Zr2NiGe (space group P2_1/m); MACE-MPA-0 (machine-learned potential); volume per atom: 18 A^3/atom
LiBiTe2 (space group R-3m); r2SCAN; volume per atom: 30 A^3/atom
Ta3Nb2W (space group Cmmm); r2SCAN; volume per atom: 18 A^3/atom
MoPt (space group Pmma), +1% uniaxial strain along [001]; AM05; volume per atom: 15 A^3/atom